Calculated properties

compound	symmetry	case	method	remark	energy ħω_pl of the lowest plasma resonance (highest-conductivity or mean polarisation) [eV]
hexagonal TbCu2Al3 intermetallic	P6/mmm	-	r²SCAN, for the best-conducting or the mean polarisation	above a zero of ε1 at 0.85 eV that is too damped to count	15.11
BaAgIn$_{2}$Sn	I4mm	-	r²SCAN, for the best-conducting or the mean polarisation	above a zero of ε1 at 1.11 eV that is too damped to count	10.80
TiVC$_{2}$	R-3m	-	r²SCAN, for the best-conducting or the mean polarisation	above a zero of ε1 at 1.18 eV that is too damped to count	12.47
NbWSe4	Pmmn	-	r²SCAN, for the best-conducting or the mean polarisation	above a zero of ε1 at 0.87 eV that is too damped to count	21.40
Ti5FeSb2	I4/mcm	-	r²SCAN, for the best-conducting or the mean polarisation	above a zero of ε1 at 2.36 eV that is too damped to count	18.64
Sc$_{6}$Fe$_{2}$In	Immm	-	r²SCAN, for the best-conducting or the mean polarisation	above a zero of ε1 at 0.72 eV that is too damped to count	13.21
La$_{4}$Sb$_{2}$Te	I-42d	-	r²SCAN+rVV10, for the best-conducting or the mean polarisation	above a zero of ε1 at 0.53 eV that is too damped to count	13.81
anti-ThCr2Si2-type Er$_{2}$BiO$_{2}$	-	-	r²SCAN, for the best-conducting or the mean polarisation	-	2.37
ZrSn$_{2}$	Fddd	-	r²SCAN+rVV10, for the best-conducting or the mean polarisation	above a zero of ε1 at 1.07 eV that is too damped to count	15.50
CaY$_{3}$Se$_{4}$	Cmmm	-	r²SCAN+rVV10, for the best-conducting or the mean polarisation	-	2.40
Rh$_{13}$Pt$_{3}$	Amm2	wavelength: 532, thickness: 10	PBEsol, for the best-conducting or the mean polarisation	-	8.50
Sc2BiTe	P63/mmc	-	r²SCAN+rVV10, for the best-conducting or the mean polarisation	above a zero of ε1 at 0.94 eV that is too damped to count	15.87
CoTi4S8	C2/m	-	r²SCAN, for the best-conducting or the mean polarisation	above a zero of ε1 at 0.59 eV that is too damped to count	20.98
Mg$_{2}$Ir$_{6}$B	Fm-3m	-	r²SCAN, for the best-conducting or the mean polarisation	above a zero of ε1 at 7.62 eV that is too damped to count	17.11
PrMgSn	I4/mmm	-	r²SCAN, for the best-conducting or the mean polarisation	above a zero of ε1 at 1.16 eV that is too damped to count	12.89
HfNiBi	Pmma	-	r²SCAN, for the best-conducting or the mean polarisation	above a zero of ε1 at 3.87 eV that is too damped to count	15.96
YGe2	Cmmm	-	r²SCAN, for the best-conducting or the mean polarisation	above a zero of ε1 at 1.28 eV that is too damped to count	15.88
La$_{4}$Co$_{2}$Sn$_{5}$	C2/m	-	r²SCAN, for the best-conducting or the mean polarisation	above a zero of ε1 at 0.45 eV that is too damped to count	12.97
CaCu$_{2}$Ga$_{2}$	P4/nmm	-	r²SCAN, for the best-conducting or the mean polarisation	above a zero of ε1 at 3.74 eV that is too damped to count	13.20
Pm$_{4}$HgS$_{2}$	Cmcm	-	r²SCAN+rVV10, for the best-conducting or the mean polarisation	above a zero of ε1 at 3.31 eV that is too damped to count	12.94
Ti2GaN	P63/mmc	-	r²SCAN, for the best-conducting or the mean polarisation	above a zero of ε1 at 0.64 eV that is too damped to count	15.79
Li$_{2}$MgIn	Fm-3m	-	r²SCAN, for the best-conducting or the mean polarisation	above a zero of ε1 at 1.70 eV that is too damped to count	11.19
Sc$_{5}$Ti$_{3}$N$_{8}$	R-3m	-	r²SCAN, for the best-conducting or the mean polarisation	-	1.78
Hf$_{4}$CoGa	P4/nbm	-	r²SCAN, for the best-conducting or the mean polarisation	above a zero of ε1 at 3.69 eV that is too damped to count	8.14